DFT results

At the v2-sregTM level, Mn₇Pd [Im3̄m, no. 229] shows a net magnetic moment of 3.33 μB/atom. At the DFT-r2SCAN level, HfRePtSe₆ [P3m1, no. 156] shows a net magnetic moment of 0.29 μB/atom. At the DFT-r2SCAN level, K2FeGeTe4 [I-42m] (-0.5% uniaxial strain along [001]) shows a net magnetic moment of 0.50 μB/atom. At the DFT-PBEsol level, Cu₂NiSiS₃Te [Cm, no. 8] shows a net magnetic moment of 0.09 μB/atom. At the DFT (LDA) level, TiNiGe [F4̄3m, no. 216] (on the lattice of TiNiSn) shows a net magnetic moment of 0.00 μB/atom. According to DFT-PBEsol, Sc₂Mn₃Ir [R3̄m, no. 166] (remark: doubtful) has a net magnetic moment of 0.17 μB/atom. At the DFT-r2SCAN level, MgMnPt₂ [Pmmm, no. 47] (+1.5% uniaxial strain along [110]) shows a net magnetic moment of 0.00 μB/atom. According to DFT-PBEsol, FeAuF₆ [R3̄, no. 148] (-0.8% biaxial strain in the (10-10) plane) has a net magnetic moment of 0.38 μB/atom. At the DFT-PBEsol level, FeCo₂AlC [P4/mmm, no. 123] (+1% biaxial strain in the (100) plane) shows a net magnetic moment of 0.20 μB/atom. At the r²SCAN+SOC level, YCo₂SiSb [I4mm, no. 107] shows a net magnetic moment of 0.30 μB/atom. At the r²SCAN+SOC level, MnRh₂Al₃ [P4/mmm, no. 123] (on the lattice of MnCo2Al3) shows a net magnetic moment of 0.28 μB/atom. According to AM05, Zr₂Co₂Ag [Immm, no. 71] (-0.75% biaxial strain in the (001) plane) has a net magnetic moment of 0.06 μB/atom.